{"formula": "short-circuited Rh/o-Hf0.5Zr0.5O2/Rh heterostructure (polar Pca2_1 phase, all layers (111)-oriented)", "case": "6 cation planes thick, ordered alloy, fcc Rh strained to fit the film, abrupt single-domain model, polarization counted from cubic fluorite, with 1/2 O removed and 1/2 F added for each outermost cation at its top interface", "xc": "LDA on r2SCAN+rVV10 geometries", "remark": "not checked against measurements", "difference between the polarities in the two interfaces' mean electron barrier (polarized up minus down) [eV]": 0.05, "energy difference between the polarities (polarized up minus down) [J/m²]": -0.01}